First-principles data

ordered Cs0.5Rb0.5Br in P4/mmm, no. 123, in the CsRbCl2 lattice | DFT (PBEsol) (remark: doubtful) | mh* (harmonic average over directions) 0.846 m_e